Simulation summary

Task: estimate the r2SCAN meta-GGA result for dolomite-type BaB<sub>2</sub>TiO<sub>6</sub>.
Answer: enthalpy of formation -3.07 eV per atom

Task: estimate the PBE+D3(BJ) result for B<sub>2</sub>Al<sub>2</sub>N<sub>3</sub>P in Pm, no. 6 (remark: doubtful: it includes the strain energy of another functional's geometry).
Answer: enthalpy of formation -0.86 eV per atom

Q: What does DFT (PBEsol) give for Rb2TeCl3Br3 in R3m?
A: The volume is 31.9 Å³ per atom.

Q: What does DFT (PBEsol) give for GaAlP2 in P3m1?
A: The hole eff. mass (directional harmonic avg.) is 0.337 m_0.